Calculated properties

| Formula | System | Method | Remark | Result |
|---|---|---|---|---|
| a free-standing (001) film of 6 cation layers cut from polar orthorhombic (Pca21) Hf0.5Zr0.5O2 | polar axis c, Hf and Zr in alternate planes, with 2 HCl taken up on each face per 26 Å² cell, faces named by its polarization as cut | LDA on r2SCAN+rVV10 geometries | not checked against measurements; the film left that phase as it relaxed, and what it became depends on the search; rough, as the bare film leaves this phase | energy change from the bare film (per HCl taken up, negative if favorable) -1.959 eV |
| gas-phase reaction WOBr → WO + Br | - | a collision-limit estimate on CCSD(T)//PBE0-D3(BJ) with Lindemann falloff | not checked against measurements; spin-orbit coupling is treated only roughly; a ground state's spin is unsure | log10 of an upper bound on the rate constant in s⁻¹ (300 °C, in 100 Pa of N2) -23.4 |
| (2×2)-O_fcc/Ir(111) at θ_O = 0.25 | surface O atom (bonded to Ir, and to Hf of the adsorbate; 0.8 Å above the adsorbate-free surface's top heavy atom) beside reacted HfI4 (split into HfI3 (on Ir and O) and I (on Ir)), surface concentration Γ = 0.98 nm⁻² | r2SCAN on r2SCAN+rVV10 geometries | other products may be lower | Bader charge of O (ground state) -1.01 e; Bader charge of O (with the core hole, counting its charge) -0.70 e |
| 4H-polytype SiC(000-1) otherwise covered by H | reaction SiHCl3(g) → SiCl3* + H* (dissociative adsorption) at two neighbouring top atoms (bare C and bare C), 0.98 nm² surface cell | r2SCAN+rVV10 | not checked against measurements | adsorption energy before reaction (negative if bound) -0.40 eV; reaction energy (from the separated reactants to the product) -4.33 eV |
| the reaction MoCp(CO)2(NO)* → Mo(CO)2(NO)* + (Cp)* on Mo(110) | - | harmonic transition-state theory on optB88-vdW//rev-vdW-DF2 | the same calculation in rev-vdW-DF2 missed its lab check on barriers; it probably has a faster way to split; DFT didn't follow the whole path | log10 of the forward rate constant in s⁻¹ (200 °C) -14.2; log10 of the forward rate constant in s⁻¹ (300 °C) -9.3; log10 of the forward rate constant in s⁻¹ (400 °C) -5.9; log10 of the backward rate constant in s⁻¹ (300 °C, per site at unit coverages) -8.0; log10 of the reaction probability per collision from the gas (300 °C) 0.0 |
| O-site N in amorphous In-Zn mixed oxide ([In]:[Zn] = 1:3) | O site originally coordinated by Zn (2.02 Å) and three In (2.11, 2.11 and 2.45 Å) | DD-PBE0 | a learned potential made the glass; not checked against measurements, and a related check on crystals missed; one site in one model | reaction energy of filling the O vacancy (negative if favourable) (from ½N2, charge 0 when empty and -1 when filled, Fermi level at the conduction band minimum) 0.55 eV; reaction energy of filling the O vacancy (negative if favourable) (from ½N2, charge +2 when empty and -1 when filled, Fermi level at the conduction band minimum) 0.88 eV |
| the aqueous cleavage of the Si-N bond of Si(NH2)3-NH2 (a cluster model of silicon nitride) by HO2⁻ (keeping its O-O bond) | 3 further explicit waters, etchant at 1 mol/L, associative path | ωB97M-V/SMD//B3LYP-D4 | this method missed its lab check | Gibbs energy of the product complex relative to the separated reactants (25 °C) -31.1 kJ/mol |
| aqueous-phase scission of the silicon–nitrogen bond in Si(NH$_2$)$_3$-NHSi(CH$_3$)$_3$ (a molecular model for SiCN) by HF | 3 additional explicit water molecules, 1 M etchant, associative mechanism | r2SCAN-D4/SMD//B3LYP-D4 | this method missed its lab check; probably overstates the barrier, as another protonated group would leave first; ωB97M-V's Si-N barriers are far below those from measured etch rates | Gibbs energy barrier at 25 °C (largest rise from the reactants or any minimum reached first) 43.9 kJ/mol; log10 of the Eyring rate per bond in s⁻¹ (25 °C, 1 mol/L of etchant) 5.1 |